SrTiO3 [R3c]; r2SCAN meta-GGA; decomposition energy ΔEd (compound minus competing phases) -47 meV per atom
Ca3Sb2 [Pnma], temperature: 900, bands: hse06, carriers: holes, doping: 19; perturbation theory (r2SCAN); ε∞ used in AMSET 8.9
ZnBe4S5 [I-4]; r2SCAN meta-GGA; mean atomic volume 15 Å³/atom
(010) SrGe7N10 surface [Pc]; r2SCAN meta-GGA; surface energy σ 1.5 J/m^2
LiGa6Si [R-3m]; r2SCAN meta-GGA; shear modulus of elasticity 47 GPa; modulus of elasticity in tension 113 GPa
alpha-vanadium pentoxide, temperature: 300; r2SCAN+rVV10; r2SCAN BTE lattice thermal conductivity along c at 300 K 3.67 W m-1 K-1 [measured: thermal conductivity = 4.4 W/(m K) (298 K)]
Ir7PtBi6Sb3S7 [R3]; HSE06 hybrid DFT; calculated band gap 0.7 eV
GdAu3O6 [I41/a], gap: HSE06, wavelength: 1064, thickness: 500; r2SCAN with independent particles and HSE06's gap, at long wavelengths; independent-particle refractive index in the long-wavelength limit 2.42; long-wavelength birefringence in the independent-particle approximation 0.194